| Formula | Space group | System | Theory | Remark | Result |
|---|---|---|---|---|---|
| loss of hydrogen to the surface, cyclo[C(CHCH₂)CHCHCHCH]* → cyclo[C(CCH₂)CHCHCHCH]* + H*, on Ni-terminated δ-Ni₂Si(100) (axes b < a < c) | - | - | r²SCAN+rVV10//rev-vdW-DF2 | not checked against measurements | reaction energy relative to isolated adsorbed species, without coadsorbate interactions 0.88 eV |
| rutile TiO₂ with 2 Al_Ti and 1 V_O per 12-f.u. cell | - | minimum-energy configuration among those sampled, fully optimized, Pm symmetry, axes as in undistorted rutile, ordered a ≤ b | DFT (PBEsol) | the same calculation in r2SCAN+rVV10 missed its lab check; the cell is polar, so this may be a frozen ferroelectric's response; undoped rutile TiO2 comes out much too soft | soft phonon frequency for polarization along a 77 cm⁻¹; frequency of the soft mode polarized along b 77 cm⁻¹; c-axis soft-mode frequency 32 cm⁻¹; relative contribution of the soft mode to the lattice dielectric constant along a 0.15; soft-mode fraction of the ionic dielectric tensor component ε_ion,bb 0.15; soft-mode dielectric strength normalised to the sum over all polar phonons (E ∥ c) 0.43 |
| TaSi₂ | P6₂22 | solute Cu atoms, rich limits from the elemental reference phases or the onset of spontaneous vacancy formation, neglecting secondary compound phases | RPBE on r²SCAN geometries | not checked against measurements | Q_int (equilibrium, Ta-rich, from the most stable site) 4.03 eV; Q_int (equilibrium, Si-rich, from the most stable site) 3.36 eV |
| AlN(10-10), with one OH on each top Al and one H on each top N, after adsorbing 2.2 HF per nm² | - | reaction HF(g) → HF(surface, split or whole), surface unit cell of 0.93 nm² | rev-vdW-DF2//r²SCAN+rVV10 | not checked against measurements; a rebuilt layer, which a real surface needn't reach; the starting surface has a lower form | average reaction energy from zero to this coverage -2.03 eV; average reaction energy from 1.1 per nm² to this coverage -1.69 eV |
| clean Rh(111) surface | - | surface Rh atom (bonded to 9 Rh, and to Ta of the adsorbate; level with the adsorbate-free surface's top heavy atom) beside intact adsorbed TaF5, surface concentration Γ = 1.01 nm⁻² | RPBE ΔSCF on r²SCAN+rVV10 geometries | its lab check passed, but had no case like this | binding energy Eb of the rhodium 3d5/2 level with respect to the Fermi energy after calibration to one experimental line 306.82 eV; Rh 3d5/2 core-level shift with respect to the substrate line -0.40 eV |
| the gas-phase dissociative electron attachment e⁻ + SnMeCl3 → SnCl3⁻ + CH3 | - | - | B2GP-PLYP-D3(BJ)//ωB97X-D3(BJ) | not checked against measurements | thermochemical threshold at 0 K -1.28 eV |
| InGaZnO4 | P2/m | Cr on Ga's site, Ga and Zn ordered in rows, charge +2, spin 1/2, about Cs symmetry, nucleus: In with 6 O at 2.13 to 2.27 Å, 3.61 Å from the atom with the most spin, mean of 2 alike | PBEsol on HSE06 geometries | the isotropic part lacks core polarization | A_iso(¹¹⁵In) 54.5 MHz; anisotropic ¹¹⁵In hyperfine interaction constant b (A∥ = a + 2b) 3.32 MHz |
| Si–Si bond rupture in aqueous medium with HF₂⁻ as the etching species (silicon represented by the cluster SiH₂(OH)–Si(SiH₃)₃) | - | explicit solvation by 3 further H2O, 1 mol dm⁻³ etchant, by an associative mechanism | PBE0-D3(BJ)/SMD//B3LYP-D4 | this method missed its lab check | G_rel of the product complex (25 °C, reference: infinitely separated reactants) -66.0 kJ/mol |
| CF₄ adsorbed on the clean Si-Co-Si-terminated CoSi₂(111) surface | - | intact molecule, surface coverage 0.91 nm^-2 | r²SCAN+rVV10 | - | Bader net charge on the adsorbed molecule or its fragments -0.03 e; change in surface work function due to the adsorbate -0.04 eV |
| gas-phase reaction MoOF4 + Si(NH2)4 → MoO(NHSi(NH2)3)F3 + HF | - | second reactant: a molecular model of an amino group; surface modeled: silicon nitride | ωB97M-V//ωB97X-D3(BJ) (ωB97X-V for some structures) | not checked against measurements; the new group bends back onto the metal, which a surface may not allow | 298 K reaction enthalpy -17.3 kJ/mol; reaction Gibbs energy ΔrG at 100 °C and 1 bar -8.8 kJ/mol; reaction Gibbs energy ΔrG at 200 °C and 1 bar -6.2 kJ/mol; reaction Gibbs energy ΔrG at 300 °C and 1 bar -3.6 kJ/mol; reaction Gibbs energy ΔrG at 400 °C and 1 bar -1.1 kJ/mol |
| reaction W((CH3)3CN)2(N(CH3)2)* → W((CH3)3CN)(N(CH3)2)* + (CH3)3CN* on Si-terminated tetragonal WSi2(112) | - | - | harmonic transition-state theory on r²SCAN+rVV10//rev-vdW-DF2 | the same calculation in rev-vdW-DF2 missed its lab check on barriers | decadic logarithm of the forward rate coefficient in s⁻¹ at 200 °C 0.3; decadic logarithm of the forward rate coefficient in s⁻¹ at 300 °C 2.6; decadic logarithm of the forward rate coefficient in s⁻¹ at 400 °C 4.3; log10(k_rev/s⁻¹) at 300 °C, per site at unit coverages -3.7 |
| clean NiSi(010) surface (indexed in Pnma with b as the shortest axis) | - | F atom (bonded to C; one of 6 alike) of intact adsorbed hexafluorobutadiene, surface concentration Γ = 0.89 nm⁻² | RPBE ΔSCF on r²SCAN+rVV10 geometries | its lab check passed, but had no case like this; the thin slab distorts; the surface is metastable, as it has a lower form; at best metastable, as a reacted form is lower | binding energy Eb of the fluorine 1s level with respect to the Fermi energy after calibration to one experimental line 686.10 eV |